Computed values

Br1 Cl3 Tl4 (No. 47) was studied in r2SCAN+rVV10 shifted to the HSE06 gap, where its static index of refraction (electronic only) equals 2.32, its optical dielectric constant equals 5.38, its index of refraction n for 589 nm light equals 2.46, its optical anisotropy Δn in the long-wavelength limit equals 0.001, its birefringence value (Δn) at λ = 589 nm equals 0.005 and its direct absorption onset at α = 1 μm⁻¹ equals 2.65 eV.